{"formula": "SrMn2F6", "sg": "P-31m", "xc": "r2SCAN", "volume [A^3/atom]": 15.2}